compound  space group  case  theory  remark  result  experiment
tetragonal MgCdHg2Te4  I-42m  -  PET-MAD-S 1.6+D3(BJ) (machine-learned potential)  -  E_f -0.49 eV atom⁻¹  -
tetragonal BaLuTe2Br  P4/mmm  -  TASK  -  directionally averaged hole effective mass (harmonic mean) 0.419 m₀  -
Hf8TiFe11  I4/m  -  PBE  -  a 9.745 angstrom; unit-cell parameter c 6.222 angstrom  -
rhombohedral Co2Pt5Ge3Si5  R3m  -  PET-OMat-S (machine-learned potential)  -  E_f -0.14 eV atom⁻¹  -
VIrRhCo  Pmmm  at 4 GPa  AM05  -  density of states N(E) averaged over approximately E_F ± 0.2 eV 0.607 states/eV per atom; mean magnitude of the group velocity on the Fermi surface 4.175 10⁵ m/s  -
monoclinic C12H32N2S9  C2  -  rVV10  -  E_f -0.17 eV atom⁻¹  -
Cd2SnGeSb4  Ama2  -  MACE-MPA-0 (machine-learned potential)  -  incompressibility 40 GPa  -
tetragonal La2Pd4As3Sb  P-4m2  -  HSE06  -  calculated bandgap energy 0.00 eV  -
monoclinic Hf2ZrSnTe6S2  P2/m  on the lattice of Hf2TiSnTe6S2  HSE06  -  density of states N(E) averaged over approximately E_F ± 0.4 eV 0.167 states/eV per atom  -
tetragonal SrMnP  P4/nmm  at 4.5 GPa  MACE-MPA-0 (machine-learned potential)  -  average volume per atom 20.5 Å³ per atom  -
Y2Pt4PbGa  P-3m1  -  PET-OMat-S (machine-learned potential)  -  E_f -0.90 eV atom⁻¹  -
monoclinic C2N4O4Te3  C2/c  -  SCAN  -  calculated bandgap energy 0.81 eV  -
triclinic C24H12Cl4N4O2S8  P-1  at 3 GPa  BEEF-vdW  -  calculated bandgap energy 0.00 eV  -
hexagonal NbMoC2  P-6m2  -  r2SCAN+D3(BJ)-ATM  -  calculated bandgap energy 0.00 eV  -
Fe3PtNi4  Pmmm  +1% uniaxial strain along [100], other dimensions held  PBEsol  -  net magnetization 1.37 μB/atom  -
trigonal HfNbS4  P-3m1  +1.6% uniaxial strain along [1-100]  LDA  -  density of states N(E) averaged over approximately E_F ± 0.4 eV 0.375 states/eV per atom  -
NiGe3S2Te2  R-3m  on the lattice of SnGe3S2Te2  PBEsol  -  density of states N(E) averaged over approximately E_F ± 0.2 eV 0.494 states/eV per atom; spin polarization ratio near the Fermi energy -23.38 %; largest single-site spin moment (m_max) 1.036 μB  -
tetragonal ScHfIn  P4/nmm  -  r2SCAN  -  a 4.249 angstrom; unit-cell parameter c 7.835 angstrom; volumetric mass density 7.943 g/cm3; ⟨d_NN⟩ 3.023 angstrom  -
monoclinic C4H4Cl2HgN2  C2/c  -  rVV10  -  shear modulus (VRH average) 4.10 GPa; polycrystalline Young's modulus (Hill) 11.44 GPa; ν_H 0.395; aggregate compressional wave velocity V_P 2.630 km s⁻¹; S-wave velocity of the polycrystalline material 1.096 km s⁻¹  -
tetragonal Pd9Ni2Au  P4/mmm  at 9 GPa  EAM (force field)  -  average volume per atom 13.8 Å³ per atom  -
cubic barium metatitanate  -  -  PBEsol  -  total energy with respect to the Amm2 structure 4.00 meV per atom  -
trigonal ScInCr2O8  P-3m1  -  HSE06  -  calculated bandgap energy 2.07 eV  -
orthorhombic dicalcium ruthenate (Ca2RuO4)  Cmce  -  PBEsol  -  calculated bandgap energy 0.00 eV  -
orthorhombic Ta5WMo6  Immm  -  EAM (force field)  -  average volume per atom 16.6 Å³ per atom  -
Ru7Pt  Fmm2  -1% uniaxial strain along [010]  PET-MAD-S 1.6 (machine-learned potential)  -  strain energy 1.900 meV per atom; longitudinal stress in uniaxial tension (+) or compression (−) -4.595 GPa  -
monoclinic C7F5N  Pc  -  LDA  -  calculated bandgap energy 3.67 eV  -
Hf2Ti2IrCu  P4/mmm  -  HSE06  -  frequency of the lowest Γ-point optical mode (negative values denote imaginary frequencies) 75.90 cm-1  -
A15 V3Pd  -  +1.12% shear strain between [001] and [110]  HSE06  -  calculated bandgap energy 0.00 eV  unstrained V3Pd (A15, Pm-3n): band gap 0 eV (a metal, no gap)
orthorhombic PbGe2Si5  Pmm2  -  LDA  doubtful: it includes the strain energy of another functional's geometry  E_f 0.17 eV atom⁻¹  -
orthorhombic Zr4As3O  Cmmm  -  SOGGA  -  E_f -1.34 eV atom⁻¹  -
cubic WNi4Al  F-43m  on the lattice of WMn4Al  HSE06  -  calculated bandgap energy 0.00 eV  -
trigonal Mo4SeTe7  P3m1  -3.6% biaxial strain in the (0001) plane  GLLB-SC  -  directionally averaged hole effective mass (harmonic mean) 0.814 m₀  -